First-principles data

## aqueous cleavage of the Si-O bond of Si(OH)2-O in the ring Si(OH)2O(SiH2O)4 (a cluster model of SiO2) by water, 3 further explicit waters, in pure water, an alternative to the lowest path found, associative path
PBE0-D3(BJ)/SMD//B3LYP-D4 results
remark: this method missed its lab check
Gibbs energy of activation at 25 °C taken as the largest increase from the reactants or any preceding minimum: 77.6 kJ/mol

## Si-Si bond cleavage in Si(SiH3)F2-SiH3 (a cluster model of silicon) by H3PO4 in aqueous solution, 3 further explicit waters, etchant at 1 mol/L, associative path
ωB97M-V/C-PCM//B3LYP-D4 results
remark: this method missed its lab check
Gibbs energy of activation at 25 °C taken as the largest increase from the reactants or any preceding minimum: 103.1 kJ/mol
log10 of the reaction rate per bond in 1/s from the Eyring equation at 25 °C with 1 M etchant: -5.3

## aqueous cleavage of the Si-O bond of SiF2-O in the ring SiF2O(SiH2O)3 (a cluster model of SiO2) by HF, 3 further explicit waters, etchant at 1 mol/L, an alternative to the lowest path found, associative path
ωB97M-V/SMD//B3LYP-D4 results
remark: this method missed its lab check
Gibbs energy of activation at 25 °C taken as the largest increase from the reactants or any preceding minimum: 42.8 kJ/mol

## the aqueous cleavage of the Si-O bond of Si(OH)2F-OSi(OH)3 (a cluster model of SiO2) by two HF, 3 further explicit waters, etchant at 1 mol/L, its parts already together, associative path
LC-ωPBE-D3(BJ)/SMD//B3LYP-D4 results
remark: this method missed its lab check
Gibbs energy of activation at 25 °C taken as the largest increase from the reactants or any preceding minimum: 45.7 kJ/mol
log10 of the per-bond transition state theory rate in s⁻¹ at 25 °C with 1 M preformed etchant complex: 4.8